Relaxed structures from a DFT study of V on Si's site at the C core of the 90° Shockley partial in SiC (F-43m)

They can include metastable forms and reference structures, such as a clean host or a free molecule. Learned potentials proposed many of the starting structures, and made any amorphous part.

The defect in the dipole's cell (C288Si287V, net moment 1 μB), relaxed in r2SCAN:
576
Lattice="15.0888 -15.1411 0.0158 16.9147 15.1411 -0.0209 0 0 12.3218" pbc="T T T"
Si 17.459 -12.289 0.012
C 17.397 -10.402 0.01
C 8.439 -7.881 0.016
C 13.821 -7.882 0.006
C 19.149 -7.867 0.01
Si 20.914 -7.253 0.005
Si 15.605 -7.249 0.025
C 15.645 -5.357 0.012
C 20.933 -5.38 0.008
Si 22.704 -4.786 0.024
Si 6.6 -4.694 0.01
Si 17.435 -4.731 0.005
C 22.756 -2.9 0.025
C 27.846 -2.918 0.008
C 6.524 -2.803 0.005
C 12.195 -2.822 0.001
C 17.541 -2.842 0.003
Si 2.874 -2.196 0.01
Si 14.032 -2.189 0.008
C 2.615 -0.309 0.031
C 14.293 -0.307 0.007
Si 0.81 0.32 0.003
Si 6.05 0.361 0.016
C 16.278 2.214 -0.001
C 27.267 2.157 0.004
Si 18.079 2.844 -0.005
Si 29.043 2.829 -0.008
Si 12.824 2.9 0.001
C 18.153 4.735 0.001
C 23.548 4.683 0.028
C 12.867 4.765 0.006
Si 25.35 5.332 0.003
Si 14.629 5.378 0.003
Si 19.949 5.356 0.005
C 9.341 7.241 -0.002
C 14.636 7.255 0.006
C 19.966 7.254 0.002
Si 11.105 7.851 0.02
Si 16.4 7.888 0
Si 21.755 7.888 0.006
C 11.083 9.714 0.048
C 16.363 9.774 -0.004
C 21.731 9.79 -0.005
Si 12.828 10.354 0.006
Si 18.127 10.409 -0.008
C 18.03 12.297 -0.016
Si 14.471 12.906 -0.018
Si 10.914 0.501 0.138
Si 23.543 2.757 0.065
Si 24.525 -2.324 0.171
C 25.058 -0.5 0.607
Si 8.813 0.505 1.165
C 26.591 -0.494 1.316
C 9.409 -2.731 1.448
C 13.052 -12.935 1.545
Si 14.814 -12.296 1.549
C 14.738 -10.406 1.547
C 20.032 -10.367 1.53
Si 11.131 -9.803 1.55
Si 16.506 -9.77 1.548
C 11.127 -7.885 1.545
C 21.781 -7.882 1.541
Si 12.926 -7.253 1.547
Si 18.263 -7.25 1.546
C 12.966 -5.351 1.547
C 18.294 -5.368 1.545
C 7.549 -5.296 1.546
Si 20.069 -4.753 1.547
Si 9.366 -4.66 1.507
C 20.151 -2.868 1.541
Si 16.697 -2.202 1.541
Si 11.338 -2.15 1.527
C 22.173 -0.381 1.49
C 16.937 -0.316 1.528
Si 18.762 0.312 1.499
Si 30.173 0.311 1.51
C 3.261 2.226 1.533
C 13.647 2.223 1.543
C 18.96 2.2 1.529
C 8.448 2.319 1.465
Si 20.795 2.805 1.534
Si 4.983 2.903 1.516
Si 10.2 2.947 1.525
Si 15.425 2.852 1.542
C 15.495 4.738 1.543
C 20.846 4.71 1.543
C 26.243 4.667 1.538
C 10.22 4.795 1.539
Si 6.698 5.402 1.508
Si 11.989 5.381 1.545
Si 17.274 5.369 1.541
C 17.29 7.26 1.541
C 22.665 7.253 1.548
Si 13.748 7.873 1.547
Si 19.07 7.891 1.54
C 13.714 9.749 1.549
C 19.04 9.787 1.535
Si 15.463 10.395 1.536
Si 20.82 10.431 1.534
C 15.371 12.28 1.523
Si 17.109 12.929 1.523
C 16.887 14.82 1.518
C 16.492 -7.883 1.557
Si 23.55 -7.294 1.552
Si 7.542 -7.23 1.558
C 23.545 -5.446 1.56
Si 25.294 -4.839 1.626
Si 14.771 -4.724 1.55
C 3.824 -2.814 1.554
C 14.879 -2.832 1.551
Si 21.926 -2.272 1.554
Si 26.966 -2.33 1.555
Si 5.61 -2.144 1.567
C 5.336 -0.257 1.613
C 11.756 -0.298 1.59
Si 3.481 0.341 1.563
Si 13.499 0.333 1.561
Si 26.269 2.728 1.551
Si 22.653 5.329 1.567
C 11.989 7.243 1.557
C 25.265 -2.996 1.716
C 24.384 2.108 1.656
Si 23.921 0.233 1.869
C 9.092 -0.276 2.893
Si 8.601 -2.103 3.021
C 29.278 -0.337 3.01
Si 21.341 0.269 3.019
Si 27.402 0.264 2.963
Si 7.578 2.947 3.014
C 7.581 4.801 3.042
C 15.715 -12.927 3.087
Si 17.465 -12.288 3.091
C 12.05 -10.422 3.087
C 17.396 -10.404 3.085
Si 13.834 -9.782 3.085
Si 19.15 -9.761 3.08
C 8.439 -7.883 3.094
C 13.821 -7.886 3.083
C 19.134 -7.889 3.084
Si 15.606 -7.254 3.085
Si 20.898 -7.274 3.081
Si 10.233 -7.23 3.082
C 15.645 -5.363 3.086
C 20.905 -5.417 3.086
C 10.256 -5.301 3.07
Si 22.671 -4.846 3.093
Si 12.08 -4.702 3.086
Si 17.432 -4.734 3.084
Si 6.651 -4.637 3.092
C 22.677 -3.02 3.09
C 27.849 -2.904 3.102
C 12.164 -2.803 3.097
C 17.536 -2.846 3.082
C 6.646 -2.669 3.091
Si 2.866 -2.199 3.088
Si 14.024 -2.187 3.092
Si 19.327 -2.223 3.078
C 2.623 -0.309 3.086
C 14.296 -0.304 3.113
C 19.547 -0.334 3.057
Si 0.822 0.322 3.069
Si 10.864 0.348 3.092
Si 16.104 0.325 3.087
C 11.014 2.238 3.06
C 16.285 2.213 3.079
C 21.658 2.157 3.097
C 27.243 2.163 3.064
C 5.823 2.351 3.067
Si 18.086 2.842 3.074
Si 29.032 2.819 3.059
Si 12.789 2.856 3.077
C 12.846 4.736 3.084
C 18.158 4.736 3.079
C 23.545 4.682 3.128
Si 25.351 5.329 3.085
Si 9.343 5.399 3.074
Si 14.618 5.364 3.083
Si 19.956 5.359 3.082
C 14.629 7.244 3.085
C 9.341 7.252 3.084
C 19.975 7.264 3.079
Si 11.109 7.847 3.103
Si 16.396 7.882 3.081
Si 21.769 7.906 3.084
C 11.092 9.699 3.13
C 16.36 9.769 3.076
C 21.762 9.829 3.075
Si 12.828 10.357 3.095
Si 18.124 10.406 3.073
C 18.025 12.294 3.064
Si 14.466 12.916 3.055
Si 6.014 0.5 3.215
Si 23.532 2.758 3.185
Si 24.358 -2.349 3.268
C 23.845 -0.514 3.732
Si 8.106 0.51 4.25
C 22.305 -0.502 4.405
C 26.734 -0.381 4.547
C 8.438 2.32 4.55
C 13.038 -12.939 4.621
Si 14.808 -12.302 4.626
C 14.734 -10.411 4.626
C 20.03 -10.365 4.63
Si 11.148 -9.781 4.627
Si 16.504 -9.776 4.624
C 11.136 -7.872 4.619
C 16.487 -7.888 4.614
C 21.781 -7.881 4.621
Si 18.258 -7.255 4.622
Si 23.549 -7.284 4.638
Si 7.54 -7.231 4.634
Si 12.931 -7.248 4.62
C 12.971 -5.351 4.621
C 18.288 -5.376 4.625
C 23.546 -5.429 4.645
C 7.548 -5.3 4.632
Si 20.062 -4.767 4.624
Si 9.364 -4.662 4.622
Si 14.774 -4.726 4.624
C 20.137 -2.893 4.622
C 3.807 -2.832 4.622
C 14.885 -2.837 4.625
C 9.402 -2.734 4.619
Si 21.908 -2.329 4.612
Si 26.961 -2.273 4.632
Si 16.699 -2.203 4.623
Si 5.575 -2.146 4.628
C 16.94 -0.317 4.622
Si 3.419 0.332 4.644
Si 13.436 0.343 4.648
Si 18.743 0.316 4.604
Si 30.153 0.308 4.569
C 3.255 2.224 4.619
C 13.635 2.224 4.622
C 18.948 2.205 4.618
Si 15.422 2.848 4.618
Si 20.775 2.82 4.621
Si 26.338 2.807 4.636
Si 4.978 2.908 4.619
Si 10.194 2.901 4.599
C 15.492 4.735 4.622
C 20.838 4.72 4.627
C 26.278 4.712 4.62
C 10.215 4.767 4.61
Si 22.646 5.341 4.648
Si 6.699 5.399 4.593
Si 11.983 5.37 4.627
Si 17.274 5.365 4.619
C 11.988 7.235 4.639
C 17.289 7.256 4.62
C 22.661 7.259 4.629
Si 13.748 7.867 4.628
Si 19.069 7.886 4.62
C 13.717 9.741 4.628
C 19.036 9.78 4.613
Si 15.462 10.395 4.615
Si 20.814 10.421 4.613
C 15.37 12.285 4.601
Si 17.11 12.93 4.601
C 16.888 14.822 4.582
Si 25.302 -4.827 4.684
C 25.279 -2.975 4.74
Si 11.295 -2.152 4.651
C 5.163 -0.284 4.681
C 11.575 -0.268 4.695
C 24.557 2.142 4.741
Si 24.989 0.258 4.954
C 7.825 -0.284 5.961
Si 21.514 0.26 6.049
Si 15.603 -7.252 6.147
C 10.271 -5.327 6.149
Si 8.319 -2.137 6.093
C 19.635 -0.337 6.104
C 29.361 -0.342 6.124
Si 27.567 0.262 6.081
C 21.69 2.158 6.138
C 5.873 2.256 6.144
Si 7.587 2.933 6.102
C 7.578 4.789 6.128
Si 9.344 5.386 6.148
C 18.03 12.297 6.145
Si 14.471 12.906 6.142
C 15.708 -12.932 6.168
Si 17.459 -12.293 6.167
C 12.052 -10.416 6.169
C 17.397 -10.41 6.16
Si 13.835 -9.78 6.168
Si 19.147 -9.745 6.161
C 8.437 -7.881 6.174
C 13.818 -7.884 6.16
C 19.142 -7.87 6.161
Si 20.91 -7.255 6.161
Si 10.233 -7.24 6.158
C 15.645 -5.361 6.166
C 20.93 -5.381 6.167
Si 22.703 -4.787 6.183
Si 6.6 -4.694 6.171
Si 12.09 -4.714 6.161
Si 17.433 -4.733 6.165
C 22.755 -2.901 6.185
C 27.846 -2.918 6.168
C 6.524 -2.803 6.166
C 12.195 -2.822 6.161
C 17.54 -2.843 6.163
Si 2.874 -2.197 6.171
Si 14.033 -2.193 6.163
Si 19.339 -2.22 6.154
C 2.615 -0.31 6.192
C 14.294 -0.31 6.165
Si 0.81 0.318 6.163
Si 16.093 0.325 6.153
Si 6.05 0.361 6.177
C 16.278 2.213 6.159
C 27.267 2.157 6.165
C 11.071 2.346 6.154
Si 18.079 2.844 6.156
Si 23.543 2.757 6.225
Si 29.043 2.828 6.153
Si 12.824 2.899 6.162
C 18.153 4.734 6.162
C 23.547 4.683 6.188
C 12.867 4.765 6.167
Si 25.349 5.331 6.164
Si 14.629 5.378 6.164
Si 19.949 5.355 6.165
C 9.341 7.241 6.159
C 14.636 7.255 6.167
C 19.966 7.253 6.163
Si 11.105 7.851 6.181
Si 16.4 7.887 6.161
Si 21.754 7.888 6.167
C 11.082 9.714 6.209
C 16.363 9.774 6.157
C 21.73 9.79 6.156
Si 12.828 10.354 6.166
Si 18.127 10.408 6.153
Si 24.525 -2.324 6.331
Si 10.914 0.501 6.3
C 25.058 -0.501 6.767
Si 8.813 0.505 7.327
C 26.591 -0.496 7.476
C 16.511 -7.914 7.638
C 9.41 -2.732 7.609
C 8.448 2.318 7.627
C 13.05 -12.94 7.706
Si 14.813 -12.302 7.708
C 14.736 -10.415 7.705
C 20.03 -10.367 7.691
Si 11.127 -9.807 7.71
Si 16.508 -9.788 7.7
C 11.115 -7.888 7.698
C 21.777 -7.882 7.699
Si 12.914 -7.255 7.697
Si 23.548 -7.294 7.711
Si 7.543 -7.23 7.718
Si 18.266 -7.248 7.703
C 12.968 -5.353 7.708
C 18.297 -5.366 7.704
C 23.544 -5.446 7.72
C 7.55 -5.297 7.707
Si 20.072 -4.752 7.706
Si 9.367 -4.66 7.668
Si 14.773 -4.724 7.706
C 20.154 -2.867 7.702
C 3.824 -2.813 7.715
C 14.879 -2.829 7.708
Si 21.928 -2.272 7.715
Si 26.966 -2.331 7.715
Si 11.339 -2.151 7.688
Si 16.7 -2.2 7.702
Si 5.61 -2.144 7.729
C 22.174 -0.381 7.651
C 16.937 -0.314 7.688
Si 3.48 0.342 7.724
Si 13.5 0.33 7.721
Si 18.763 0.313 7.66
Si 30.173 0.308 7.671
C 3.26 2.227 7.693
C 13.647 2.221 7.703
C 18.961 2.201 7.69
Si 26.267 2.725 7.712
Si 20.795 2.806 7.694
Si 4.981 2.903 7.676
Si 10.199 2.946 7.686
Si 15.425 2.851 7.702
C 15.495 4.737 7.704
C 20.846 4.71 7.704
C 26.24 4.665 7.698
C 10.219 4.795 7.7
Si 22.653 5.329 7.728
Si 6.696 5.402 7.668
Si 11.989 5.381 7.706
Si 17.274 5.369 7.702
C 11.989 7.243 7.718
C 17.29 7.259 7.702
C 22.666 7.253 7.709
Si 13.748 7.872 7.708
Si 19.07 7.891 7.701
C 13.714 9.749 7.71
C 19.041 9.787 7.696
Si 15.463 10.394 7.697
Si 20.82 10.431 7.695
C 15.371 12.279 7.684
Si 17.109 12.929 7.684
C 16.887 14.819 7.678
Si 25.293 -4.839 7.786
C 5.336 -0.257 7.774
C 11.757 -0.299 7.751
C 24.383 2.107 7.817
C 25.265 -2.996 7.876
Si 23.922 0.232 8.03
C 9.092 -0.276 9.054
Si 27.399 0.26 9.124
C 15.714 -12.929 9.248
C 12.039 -10.44 9.247
C 17.395 -10.404 9.247
Si 13.823 -9.806 9.245
Si 19.149 -9.76 9.241
C 13.747 -7.93 9.233
C 19.133 -7.887 9.243
V 15.6 -7.252 9.246
Si 20.898 -7.273 9.241
Si 10.233 -7.231 9.242
C 20.906 -5.416 9.247
C 10.257 -5.303 9.231
Si 12.082 -4.704 9.248
Si 17.452 -4.714 9.246
C 17.55 -2.83 9.244
Si 2.867 -2.199 9.249
Si 19.335 -2.215 9.24
Si 8.601 -2.103 9.182
C 2.623 -0.308 9.247
C 19.552 -0.329 9.218
C 29.277 -0.338 9.171
Si 0.822 0.321 9.23
Si 16.105 0.326 9.248
Si 21.344 0.271 9.18
C 11.015 2.237 9.221
C 16.285 2.214 9.24
C 27.238 2.157 9.225
C 5.821 2.352 9.229
Si 18.087 2.842 9.235
Si 29.026 2.808 9.219
Si 7.577 2.947 9.175
Si 12.789 2.855 9.238
C 12.846 4.736 9.245
C 18.159 4.736 9.24
C 7.579 4.802 9.203
Si 25.35 5.328 9.246
Si 9.342 5.399 9.235
Si 14.618 5.363 9.244
Si 19.956 5.359 9.243
C 14.629 7.244 9.246
C 9.339 7.252 9.244
C 19.976 7.265 9.241
Si 16.396 7.882 9.242
Si 21.77 7.906 9.245
C 16.36 9.769 9.237
C 21.762 9.829 9.236
Si 18.124 10.406 9.234
C 18.025 12.294 9.225
Si 14.465 12.915 9.216
Si 17.464 -12.289 9.252
C 8.439 -7.884 9.256
C 15.668 -5.283 9.258
Si 22.672 -4.846 9.254
Si 6.652 -4.637 9.254
C 22.679 -3.019 9.251
C 27.849 -2.904 9.263
C 12.166 -2.805 9.258
C 6.646 -2.669 9.252
Si 14.025 -2.188 9.254
C 14.297 -0.305 9.274
Si 10.864 0.347 9.253
C 21.659 2.159 9.258
Si 23.533 2.758 9.346
C 23.545 4.682 9.289
Si 11.108 7.846 9.264
C 11.092 9.699 9.291
Si 12.827 10.357 9.256
Si 24.359 -2.348 9.429
Si 6.013 0.501 9.376
C 23.847 -0.514 9.892
Si 8.105 0.51 10.411
C 22.307 -0.501 10.566
C 26.734 -0.383 10.709
Si 30.153 0.306 10.731
C 8.438 2.32 10.71
C 16.889 14.822 10.744
C 13.037 -12.941 10.782
Si 14.808 -12.305 10.788
C 14.734 -10.414 10.789
C 20.029 -10.363 10.791
Si 11.147 -9.784 10.788
Si 16.505 -9.779 10.789
C 11.132 -7.874 10.785
C 21.78 -7.88 10.783
Si 23.548 -7.284 10.799
Si 7.542 -7.232 10.797
Si 12.929 -7.25 10.787
Si 18.274 -7.25 10.79
C 12.973 -5.352 10.783
C 18.296 -5.37 10.788
C 23.546 -5.429 10.807
C 7.549 -5.3 10.793
Si 20.068 -4.763 10.787
Si 25.302 -4.827 10.845
Si 9.364 -4.663 10.783
Si 14.773 -4.715 10.796
C 20.141 -2.89 10.784
C 3.807 -2.832 10.784
C 14.884 -2.826 10.794
C 9.403 -2.734 10.78
Si 21.911 -2.327 10.774
Si 26.961 -2.274 10.794
Si 11.296 -2.153 10.812
Si 16.702 -2.198 10.785
Si 5.575 -2.145 10.789
C 5.162 -0.283 10.842
C 16.94 -0.314 10.784
Si 3.418 0.334 10.807
Si 13.437 0.342 10.81
Si 18.744 0.318 10.765
C 3.253 2.227 10.782
C 13.636 2.223 10.782
C 18.949 2.207 10.779
Si 15.423 2.848 10.779
Si 20.775 2.821 10.782
Si 26.337 2.805 10.797
Si 4.978 2.91 10.78
Si 10.194 2.901 10.759
C 15.493 4.735 10.783
C 20.839 4.721 10.788
C 26.277 4.71 10.782
C 10.215 4.767 10.77
Si 22.646 5.341 10.809
Si 6.699 5.401 10.755
Si 11.983 5.37 10.787
Si 17.274 5.365 10.78
C 11.987 7.235 10.8
C 17.289 7.256 10.781
C 22.663 7.26 10.79
Si 13.747 7.867 10.788
Si 19.069 7.886 10.781
C 13.717 9.741 10.789
C 19.037 9.78 10.774
Si 15.462 10.395 10.777
Si 20.815 10.421 10.774
C 15.37 12.285 10.763
Si 17.11 12.93 10.762
C 16.522 -7.897 10.854
C 25.279 -2.975 10.902
C 11.576 -0.269 10.856
C 24.556 2.141 10.902
Si 24.989 0.258 11.115
C 7.825 -0.284 12.121
Si 21.515 0.26 12.21
Si 27.568 0.263 12.242
C 15.709 -12.929 12.331
C 12.054 -10.415 12.33
Si 13.836 -9.778 12.329
Si 19.149 -9.742 12.324
Si 10.236 -7.24 12.326
C 10.271 -5.327 12.311
Si 12.089 -4.714 12.324
Si 19.34 -2.219 12.315
Si 8.319 -2.137 12.253
C 19.635 -0.336 12.265
C 29.361 -0.341 12.287
Si 16.093 0.326 12.315
C 21.69 2.159 12.299
C 5.873 2.256 12.305
C 11.071 2.346 12.315
Si 7.587 2.934 12.262
C 7.579 4.79 12.289
Si 9.344 5.387 12.309
